Computed values

| Formula | System | Method | Remark | Result |
|---|---|---|---|---|
| wurtzite GaN with 8.33% Zn and 8.33% Sn on the cation sublattice | cell relaxed to zero stress, single Ga40Zn4Sn4N48 SQS, lowest-energy polarization inversion path found with no imposed uniformity, 48 f.u. | r2SCAN+rVV10 | - | transition-state cell volume normalized per cation site 23.86 Å^3; ratio of lattice constants c/a at the transition state 1.640; computed bandgap energy (at the transition state) 1.3 eV |
| polar orthorhombic (Pca21) Hf0.5Zr0.5O2 with Er on 6.25% of the cation sites and compensating vacancies on 1.56% of the O sites | Hf15Zr15Er2O63 SQS (one configuration), (111) film strained biaxially by -2%, collective polarization reversal with role reversal of polar and spacer layers | r2SCAN+rVV10 | 4f levels left out | transition-state cell volume normalized per cation site 33.32 Å^3; computed bandgap energy (at the transition state) 4.1 eV |
| layered hexagonal (held flat) GaN with Gd on 33.3% of the cation sites | clamped to the wurtzite phase's (0001) plane at +1% biaxial strain, one quasi-random Ga32Gd16N48 cell | r2SCAN+rVV10 | - | V/N_cation 26.61 Å^3; ratio of the c to the a lattice parameter 1.512; average in-plane stress (positive = tensile, negative = compressive) -8.6 GPa |
| wurtzite AlN with 8.33% Ca and 8.33% Zr on the cation sublattice | (0001) film, 0% biaxial strain, Al40Ca4Zr4N48 SQS cell, homogeneous polarization switching via the h-BN-like structure | r2SCAN+rVV10 | - | transition-state cell volume normalized per cation site 20.30 Å^3; ratio of lattice constants c/a at the transition state 1.422; computed bandgap energy (at the transition state) 1.9 eV |
| aluminum and tungsten co-doped o-Hf0.5Zr0.5O2 (Pbcn), dopant contents 12.5% Al and 6.25% W of cation sites | unstressed, disorder represented by a single Hf13Zr13Al4W2O64 quasirandom cell | r2SCAN+rVV10 | - | V/N_cation 35.00 Å^3 |
| wurtzite AlN with 8.33% Be and 8.33% Si on the cation sublattice | fully relaxed, one Al40Be4Si4N48 SQS, uniform switching through the layered hexagonal (P6_3/mmc) structure | r2SCAN+rVV10 | - | transition-state cell volume normalized per cation site 18.90 Å^3; ratio of lattice constants c/a at the transition state 1.288; computed bandgap energy (at the transition state) 3.7 eV |
| polar Pca2₁ phase of ZrO2 with 3.12 cat.% Mg and 3.12 cat.% W | σ = 0, one Zr30MgWO64 SQS supercell, coherent polarization reversal with polar/spacer layer exchange | r2SCAN+rVV10 | the band's highest image may be no saddle; another path to the same state is lower | transition-state cell volume normalized per cation site 36.67 Å^3; computed bandgap energy (at the transition state) 3.5 eV |
| polar Pca2₁ phase of Hf0.5Zr0.5O2 with 3.12 cat.% Ca and 6.25 cat.% Ta | cell relaxed to zero stress, single Zr15Hf14Ta2CaO64 SQS, lowest-energy polarization inversion path found with no imposed uniformity, 32 f.u. | r2SCAN+rVV10 | - | transition-state cell volume normalized per cation site 33.23 Å^3; computed bandgap energy (at the transition state) 4.2 eV |
| tetragonal (P42/nmc) HfO2 with Ba on 6.25% of the cation sites and compensating vacancies on 3.12% of the O sites | clamped to the polar phase's (111) plane at 0% biaxial strain, in its own lowest orientation, one quasi-random Hf30Ba2O62 cell | r2SCAN+rVV10 | the tetragonal cell is distorted, and is tetragonal only on average | V/N_cation 33.92 Å^3; average in-plane stress (positive = tensile, negative = compressive) 0.8 GPa |
| polar Pca2₁ phase of HfO2 with 6.25 cat.% Ba and 12.5 cat.% Ta | fully relaxed, one Hf26Ta4Ba2O64 SQS, uniform shift-across (SA) switching path through Pbcm, O passing through the cation planes | r2SCAN+rVV10 | - | transition-state cell volume normalized per cation site 33.48 Å^3; computed bandgap energy (at the transition state) 3.6 eV |
| wurtzite AlN with 4.17% In and 4.17% Y on the cation sublattice | fully relaxed, one Al44In2Y2N48 SQS, uniform switching through the layered hexagonal (P6_3/mmc) structure | r2SCAN+rVV10 | - | transition-state cell volume normalized per cation site 20.48 Å^3; ratio of lattice constants c/a at the transition state 1.285; computed bandgap energy (at the transition state) 3.3 eV |
| Si,Ce co-doped antipolar orthorhombic Pbca Hf0.5Zr0.5O2 with 6.25% Si and 6.25% Ce on the cation sites | unstressed, disorder represented by a single Hf14Zr14Si2Ce2O64 quasirandom cell | r2SCAN+rVV10 | - | V/N_cation 33.55 Å^3 |
| Mg,Nb co-doped antipolar orthorhombic Pbca Hf0.5Zr0.5O2 with 6.25% Mg and 12.5% Nb on the cation sites | unstressed, disorder represented by a single Hf13Zr13Nb4Mg2O64 quasirandom cell | r2SCAN+rVV10 | - | V/N_cation 32.80 Å^3 |
| wurtzite AlN co-doped with 25% Mg and 25% Zr on the cation sublattice, with the dopants restricted to every other basal plane | Al24Mg12Zr12N48 cell at its equilibrium lattice parameters | r2SCAN+rVV10 | - | V/N_cation 24.36 Å^3; ratio of the c to the a lattice parameter 1.563; u_avg (wurtzite internal parameter) 0.3884 |
| polar orthorhombic (Pca21) ZrO2 with Sn on 6.25% of the cation sites | (111) film at -2% biaxial strain, one quasi-random Zr30Sn2O64 cell, uniform polarization reversal with oxygen crossing the cation planes, through Pbcm | r2SCAN+rVV10 | - | transition-state cell volume normalized per cation site 32.54 Å^3; computed bandgap energy (at the transition state) 4.4 eV |
| wurtzite GaN with 8.33% Li and 16.7% Ti on the cation sublattice | cell relaxed to zero stress, single Ga36Ti8Li4N48 SQS, lowest-energy polarization inversion path found with no imposed uniformity, 48 f.u. | r2SCAN+rVV10 | - | transition-state cell volume normalized per cation site 23.36 Å^3; ratio of lattice constants c/a at the transition state 1.616; computed bandgap energy (at the transition state) 1.4 eV |